DFT results

In diffusion along the Σ5(210)[001] STGB in fcc Rh was studied in DFT-r2SCAN (remark: this method missed its lab check), where its segregation energy from the energetically most favorable site in bulk rhodium (negative if exothermic) equals -0.76 eV.